At the SevenNet-0 (machine-learned potential) level, Ba₃SnS₄ [Pmm2] shows a shear modulus (VRH average) of 16.02 GPa, a Young's modulus (Voigt–Reuss–Hill average) of 41.79 GPa, a ν_H of 0.304, a longitudinal wave velocity of the polycrystalline aggregate of 3.652 km s⁻¹, a transverse wave speed c_T in a polycrystalline solid of 1.939 km s⁻¹ and a Θ_D (elastic) of 203.0 K.

At the EAM (force field) level, Fe5Pt4Ni [P4/mmm] shows a shear modulus (VRH average) of 52.83 GPa, a Young's modulus (Voigt–Reuss–Hill average) of 145.3 GPa, a second-order elastic constant C11 of 291.6 GPa, a second-order elastic constant C12 of 135.8 GPa, a second-order elastic constant C13 of 181.8 GPa and a second-order elastic constant C33 of 194.7 GPa.

At the PET-OMat-S (machine-learned potential) level, Sr₃AsClBr₂ [P4/mmm] shows a shear modulus (VRH average) of 19.51 GPa, a Young's modulus (Voigt–Reuss–Hill average) of 48.25 GPa, a second-order elastic constant C11 of 74.27 GPa, a second-order elastic constant C12 of 9.88 GPa, a second-order elastic constant C13 of 9.09 GPa and a second-order elastic constant C33 of 70.25 GPa.

At the MACE-MPA-0 (machine-learned potential) level, NbVPd₆ [P6̄m2] shows a shear modulus (VRH average) of 67.51 GPa, a Young's modulus (Voigt–Reuss–Hill average) of 179.6 GPa, a second-order elastic constant C11 of 305.8 GPa, a second-order elastic constant C12 of 136.7 GPa, a second-order elastic constant C13 of 106.5 GPa and a second-order elastic constant C33 of 282.7 GPa.

At the PET-OMat-S (machine-learned potential) level, URh₂Si₂ [P4/nmm] shows a shear modulus (VRH average) of 59.03 GPa, a Young's modulus (Voigt–Reuss–Hill average) of 157.5 GPa, a second-order elastic constant C11 of 228.1 GPa, a second-order elastic constant C12 of 117.1 GPa, a second-order elastic constant C13 of 122.2 GPa and a second-order elastic constant C33 of 246.6 GPa.

At the SevenNet-0 (machine-learned potential) level, Nd2MnO4 [I4/mmm] shows a shear modulus (VRH average) of 47.84 GPa, a Young's modulus (Voigt–Reuss–Hill average) of 126.9 GPa, a second-order elastic constant C11 of 223.4 GPa, a second-order elastic constant C12 of 139.8 GPa, a second-order elastic constant C13 of 54.66 GPa and a second-order elastic constant C33 of 182.3 GPa.

According to MACE-MPA-0 (machine-learned potential), BeMg₂Se₂Te [P3m1] has a shear modulus (VRH average) of 23.21 GPa, a Young's modulus (Voigt–Reuss–Hill average) of 60.95 GPa, a second-order elastic constant C11 of 93.20 GPa, a second-order elastic constant C12 of 38.98 GPa, a second-order elastic constant C13 of 30.39 GPa and a second-order elastic constant C33 of 102.9 GPa.

According to MACE-MPA-0 (machine-learned potential), La₈O₈Te₃S [P4/mmm] has a shear modulus (VRH average) of 27.81 GPa, a Young's modulus (Voigt–Reuss–Hill average) of 73.47 GPa, a second-order elastic constant C11 of 146.4 GPa, a second-order elastic constant C12 of 51.97 GPa, a second-order elastic constant C13 of 37.59 GPa and a second-order elastic constant C33 of 90.42 GPa.